First-principles data

Si(100)-(2×1):H with H–Si–Si–H dimers, surface Si atom (bonded to 3 Si, and to Ir of the adsorbate; 0.2 Å above the adsorbate-free surface's top heavy atom) beside the adsorbed product of the step Si-H* + Ir(acac)3 → Si-Ir(acac)2* + Hacac, adsorbed at a surface density of 0.85 × 10¹⁴ per cm² by PBEsol ΔSCF on r2SCAN+rVV10 geometries (remark: its lab check passed, but had no case like this; the product may have lower forms) -> Si 2p3/2 XPS peak position on a binding-energy scale zeroed at the adsorbate-free surface's vacuum level and calibrated with one measured line 104.41 eV, XPS chemical shift of Si 2p3/2 from the substrate component 0.42 eV
surface step SiO(ads) → O(ads) + Si(ads) on Mo₅Si₃(110) with Si termination by harmonic transition-state theory on rev-vdW-DF2 (remark: this method missed its lab check on barriers) -> log10(k1/s⁻¹), forward step, T = 200 °C 8.7, log10(k1/s⁻¹), forward step, T = 300 °C 9.4, log10(k1/s⁻¹), forward step, T = 400 °C 10.0, log10 of the reverse rate coefficient in s⁻¹ per surface site at 300 °C, for unit coverages of the reacting species 7.8, base-10 logarithm of the reactive sticking coefficient at 300 °C 0.0